DFT results

crystal; symmetry; functional; remark; CdHg3STe3–CdZn3STe3 mixing energy (Pmm2 endmembers as reference) [meV/atom]
Cd2Zn3Hg3S2Te6; #5; WC; doubtful: it includes the strain energy of another functional's geometry; 2.164